Computed values

AlPd2Sr2 in C2/c by r2SCAN meta-GGA → states at the Fermi level per eV per atom of its element (Sr 4d) 0.19, states at the Fermi level per eV per atom of its element (Pd 4d) 0.077, states at the Fermi level per eV per atom of its element (Al 3p) 0.39
Zn2NiY in Cmcm by r2SCAN meta-GGA → states at the Fermi level per eV per atom of its element (Y 4d) 0.90, states at the Fermi level per eV per atom of its element (Ni 3d) 0.47, states at the Fermi level per eV per atom of its element (Zn 3d) 0.011
PaCeCa2P4 in P2/m by r2SCAN meta-GGA → states at the Fermi level per eV per atom of its element (Ca 3d) 0.094, states at the Fermi level per eV per atom of its element (Ce 5d) 0.14, states at the Fermi level per eV per atom of its element (Ce 4f) 2.34, states at the Fermi level per eV per atom of its element (Pa 6d) 0.16, states at the Fermi level per eV per atom of its element (Pa 5f) 0.23, states at the Fermi level per eV per atom of its element (P 3p) 0.013
IrRhNiNb in Pmmm by r2SCAN meta-GGA → states at the Fermi level per eV per atom of its element (Nb 4d) 0.18, states at the Fermi level per eV per atom of its element (Ni 3d) 0.48, states at the Fermi level per eV per atom of its element (Rh 4d) 0.38, states at the Fermi level per eV per atom of its element (Ir 5d) 0.36
SnAu4Mg2 in C2/m by r2SCAN meta-GGA → states at the Fermi level per eV per atom of its element (Au 5d) 0.060, states at the Fermi level per eV per atom of its element (Sn 5s) 0.071, states at the Fermi level per eV per atom of its element (Sn 5p) 0.41
IrCaAs in P213 by r2SCAN meta-GGA → states at the Fermi level per eV per atom of its element (Ca 3d) 0.12, states at the Fermi level per eV per atom of its element (Ir 5d) 0.23, states at the Fermi level per eV per atom of its element (As 4s) 0.011, states at the Fermi level per eV per atom of its element (As 4p) 0.17
Sc6SbS5 in C2/m by r2SCAN meta-GGA → states at the Fermi level per eV per atom of its element (Sc 3d) 0.82, states at the Fermi level per eV per atom of its element (Sb 5s) 0.004, states at the Fermi level per eV per atom of its element (Sb 5p) 0.15, states at the Fermi level per eV per atom of its element (S 3p) 0.054
In3Pd6Mg in P21/m by r2SCAN meta-GGA → states at the Fermi level per eV per atom of its element (Pd 4d) 0.24, states at the Fermi level per eV per atom of its element (In 5s) 0.075, states at the Fermi level per eV per atom of its element (In 5p) 0.35